Simulation summary

compound; symmetry; system; method; remark; A_iso(⁵⁵Mn) [MHz]; uniaxial hyperfine parameter b of manganese-55 (defined by A∥ = a + 2b) [MHz]
diamond cubic silicon; #227; substitutional manganese atom (Mn_Si), charge +1, spin 1, about Td symmetry, nucleus: Mn with 4 Si at 2.48 to 2.49 Å, part of the defect and with the most spin; r2SCAN on HSE06 geometries; "transition-metal guests' couplings missed their lab check; may be spin-contaminated; the orbital term is left out, and may be large"; 58.4; 0.00